Simulation summary

Cr2In [I4/mmm, no. 139]; DFT-r2SCAN; DOS within ~0.2 eV of E_F 0.783 states/eV per atom; average band velocity magnitude at E_F 3.379 10⁵ m/s
Y2CoNiO6 [P4mm, no. 99]; DFT-PBEsol; DOS within ~0.2 eV of E_F 0.469 states/eV per atom; spin polarization ratio near the Fermi energy -42.27 %; maximum local spin moment 0.288 μB
GaAlNSb [R3m, no. 160]; DFT (LDA); DOS within ~0.2 eV of E_F 0.244 states/eV per atom
MnFeNi6 [P4/mmm, no. 123]; SCAN; DOS within ~0.2 eV of E_F 0.435 states/eV per atom; spin polarization ratio near the Fermi energy -31.75 %; maximum local spin moment 3.696 μB
Re2SSe3 [P3m1, no. 156], lattice fixed to that of W2SSe3; DFT-r2SCAN; DOS within ~0.2 eV of E_F 0.809 states/eV per atom
beta-lithium aluminide [Fd-3m, no. 227]; DFT (LDA); DOS within ~0.2 eV of E_F 0.181 states/eV per atom; average band velocity magnitude at E_F 5.534 10⁵ m/s
Ni [Fm-3m]; DFT-r2SCAN; DOS within ~0.2 eV of E_F 1.285 states/eV per atom; average band velocity magnitude at E_F 3.425 10⁵ m/s; spin polarization ratio near the Fermi energy -77.56 %; maximum local spin moment 0.720 μB [lab value: ordered moment 0.6 μB (fcc, for Ni, 0 K, neutron diffraction)]
Sb2GaP2As [P3m1, no. 156], lattice fixed to that of In2GaP2As; DFT-PBE; DOS within ~0.2 eV of E_F 0.473 states/eV per atom
TiCr3Al2C2 [P3m1, no. 156], uniaxially strained by +2.4% along [11-20]; DFT-PBEsol; DOS within ~0.2 eV of E_F 0.606 states/eV per atom; E_strained − E_unstrained 6.174 meV atom⁻¹; longitudinal stress in uniaxial tension (+) or compression (−) 7.107 GPa
Hf3Zr2N5 [I4/mmm, no. 139], shear strain of +4.5% between the [100] and [001] directions; DFT (LDA); DOS within ~0.2 eV of E_F 0.306 states/eV per atom; E_strained − E_unstrained 9.459 meV atom⁻¹; shearing stress (τ) 5.975 GPa
Ti2HfCN2 [P3m1, no. 156]; DFT-PBE; DOS within ~0.2 eV of E_F 0.356 states/eV per atom
T′-phase lanthanum cuprate, +1.5% uniaxial deformation along [100], cell otherwise fixed; PBE+D3 (remark: doubtful); DOS within ~0.2 eV of E_F 0.141 states/eV per atom
Fe2CoPtNi4 [Pmm2]; DFT-PBEsol; DOS within ~0.2 eV of E_F 0.691 states/eV per atom; spin polarization ratio near the Fermi energy -52.13 %; maximum local spin moment 2.876 μB
LiPtIn2 [Fm-3m, no. 225]; DFT (LDA); DOS within ~0.2 eV of E_F 0.255 states/eV per atom; average band velocity magnitude at E_F 10.72 10⁵ m/s
YLaN2 [P4/mmm, no. 123]; revPBE (remark: doubtful); DOS within ~0.2 eV of E_F 0.092 states/eV per atom
Hf2CSi [Pmmn], at 3 GPa; WC; DOS within ~0.2 eV of E_F 0.260 states/eV per atom